Computed values

With r²SCAN, we obtain for Zr2TiN3 in P-3m1 a lowest intraband plasma frequency over all polarization directions of 6.71 eV, a maximum plasma frequency over all directions of 7.30 eV, a Fermi velocity (RMS average) of 7.63 10⁵ m/s, a ρλ product of 8.3 10⁻¹⁶ Ω m², a ρ × λ (best axis) of 7.9 10⁻¹⁶ Ω m² and a resistivity–mean free path product along the least favorable axis of 8.5 10⁻¹⁶ Ω m².
With r²SCAN, we obtain for cubic V6IrAl in Pm-3, no. 200 a lowest intraband plasma frequency over all polarization directions of 3.00 eV, a maximum plasma frequency over all directions of 3.00 eV, a plasma frequency along the a axis of 3.00 eV, a Drude plasma frequency for E ∥ b of 3.00 eV, a c-axis plasma frequency of 3.00 eV and a Fermi velocity (RMS average) of 2.30 10⁵ m/s.
Calculations on orthorhombic Y2Rh3Sn5 in Cmc21, no. 36 with r²SCAN+rVV10 yield a lowest intraband plasma frequency over all polarization directions of 1.44 eV, a maximum plasma frequency over all directions of 4.85 eV, a plasma frequency along the a axis of 4.85 eV, a Drude plasma frequency for E ∥ b of 1.44 eV, a c-axis plasma frequency of 2.30 eV and a Fermi velocity (RMS average) of 4.51 10⁵ m/s.